- Ta2Pt4Ni3 intermetallic, thin (001)-oriented layer, approximately 8 Å thick, indexed in the ordered unit cell, with Cu on the outermost Ni sites: DFT-r2SCAN electronic DOS in a window of about ±0.2 eV centered on the Fermi energy 0.740 states/eV per atom
- CuSn4 intermetallic in P4/nbm, (100) face, 9.4 Å thin film: HSEsol+SOC electronic DOS in a window of about ±0.2 eV centered on the Fermi energy 0.393 states/eV per atom
- 1T-niobium ditelluride, 2D form, 2-layer stack: DFT-r2SCAN electronic DOS in a window of about ±0.2 eV centered on the Fermi energy 0.596 states/eV per atom
- MnNiN2 (manganese nickel nitride) in I-42d, (110) face, 6.0 Å thin film: HSEsol electronic DOS in a window of about ±0.2 eV centered on the Fermi energy 0.190 states/eV per atom
- RuI3 (ruthenium(III) iodide) in P-31m, 2D form, 1-layer slab: MGGAC electronic DOS in a window of about ±0.2 eV centered on the Fermi energy 0.481 states/eV per atom, spin polarization P close to the Fermi level -99.93 %, largest on-site spin moment 0.689 Bohr magnetons
- C14 Laves phase TaV2, (10-10) face, 4.4 Å thin film: DFT-PBEsol electronic DOS in a window of about ±0.2 eV centered on the Fermi energy 1.618 states/eV per atom
- Mg6AgAl intermetallic in I4/mmm, (100) face, 11.2 Å thin film: DFT-PBEsol electronic DOS in a window of about ±0.2 eV centered on the Fermi energy 0.429 states/eV per atom
- ScHfAg in Pnma, (100) surface, 9.5 Å film: DFT-HSE06 electronic DOS in a window of about ±0.2 eV centered on the Fermi energy 0.796 states/eV per atom
- CoAuIn intermetallic in P3m1, (11-20) face, 6.7 Å thin film: DFT-PBEsol electronic DOS in a window of about ±0.2 eV centered on the Fermi energy 0.976 states/eV per atom, spin polarization P close to the Fermi level -59.36 %, largest on-site spin moment 1.724 Bohr magnetons
- YSi2 in P6/mmm, (10-11) surface, 10.4 Å film: DFT-HSE06 electronic DOS in a window of about ±0.2 eV centered on the Fermi energy 0.370 states/eV per atom
- Pt3Pd2 intermetallic in I4/mmm, (110) face, 5.8 Å thin film: N12 electronic DOS in a window of about ±0.2 eV centered on the Fermi energy 1.998 states/eV per atom
- TiRhZn intermetallic in P-3m1: DFT-HSE06 electronic DOS in a window of about ±0.2 eV centered on the Fermi energy 0.364 states/eV per atom
- Ti2Rh intermetallic in I4/mmm, (001) face, 19.4 Å thin film: r2SCAN+D3(BJ)-ATM electronic DOS in a window of about ±0.2 eV centered on the Fermi energy 0.957 states/eV per atom
- Co in P6/mmm, (0001) surface, 4.0 Å film: optPBE-vdW electronic DOS in a window of about ±0.2 eV centered on the Fermi energy 1.498 states/eV per atom, spin polarization P close to the Fermi level -74.40 %, largest on-site spin moment 1.828 Bohr magnetons
- Au3Ag4, (001) film, about 12 Å thick, with Hg for the outermost Ag: TM electronic DOS in a window of about ±0.2 eV centered on the Fermi energy 0.280 states/eV per atom
- Sc2Mn2Ga2C (scandium manganese gallium carbide) in C2/m, (100) face, 13.0 Å thin film: GAM electronic DOS in a window of about ±0.2 eV centered on the Fermi energy 0.837 states/eV per atom, spin polarization P close to the Fermi level -18.32 %, largest on-site spin moment 4.007 Bohr magnetons
- WMoIrAg in Pmma, (100) surface, 8.9 Å film: DFT (LDA) electronic DOS in a window of about ±0.2 eV centered on the Fermi energy 0.846 states/eV per atom
- Y2CuSe (yttrium copper selenide) in Cmcm, (100) face, 11.6 Å thin film: DFT (LDA) electronic DOS in a window of about ±0.2 eV centered on the Fermi energy 0.790 states/eV per atom
- ordered InP0.4Sb0.6, thin (010)-oriented layer, approximately 9 Å thick, indexed in the ordered unit cell, with Ga on the outermost In sites: DFT-r2SCAN (remark: doubtful) electronic DOS in a window of about ±0.2 eV centered on the Fermi energy 0.485 states/eV per atom
- LiTl2TiCl6 (lithium thallium titanium chloride) in P-3m1: DFT-PBEsol electronic DOS in a window of about ±0.2 eV centered on the Fermi energy 0.603 states/eV per atom, spin polarization P close to the Fermi level 100 %, Voigt–Reuss–Hill shear modulus 4.53 GPa, polycrystalline Young's modulus (Hill) 12.18 GPa, single-crystal elastic constant C11 32.55 GPa, single-crystal elastic constant C12 10.72 GPa
- Ti3In2 intermetallic, thin (10-11)-oriented layer, ~8 Å thick ({411} of the parent cubic lattice), outermost In replaced by Al: DFT-r2SCAN electronic DOS in a window of about ±0.2 eV centered on the Fermi energy 0.653 states/eV per atom, spin polarization P close to the Fermi level -5.45 %, largest on-site spin moment 0.912 Bohr magnetons
- ZrAgAl intermetallic in Cmcm, (010) face, 8.0 Å thin film: DFT-PBEsol electronic DOS in a window of about ±0.2 eV centered on the Fermi energy 0.576 states/eV per atom
- MoGeSi in P4/nmm, (100) face, 8.5 Å thin film: HISS electronic DOS in a window of about ±0.2 eV centered on the Fermi energy 0.300 states/eV per atom
- TiAuAl, (11-20) film, about 9 Å thick: DFT-r2SCAN electronic DOS in a window of about ±0.2 eV centered on the Fermi energy 0.926 states/eV per atom